First-principles data

r2SCAN+rVV10 gives a 2-atom Co cluster on β-Si3N4(10-10) with 4.5 NH2 and 4.5 NH per nm² (unreacted with the surface) (remark: this method missed its lab check; may include a change of the surface itself; an atom lies within the surface) an E(heaped or upright) − E(flat-lying) of 0.09 eV. r2SCAN+rVV10//rev-vdW-DF2 predicts that the SiH2Cl2/Rh(100) adsorption system (remark: the same calculation in rev-vdW-DF2 missed its lab check; some starts fell apart, so it may be short-lived) has a chemisorption or physisorption energy (negative if bound) of -0.87 eV and a reaction energy to form it from the gases HCl, SiH4 and H2 of -2.53 eV.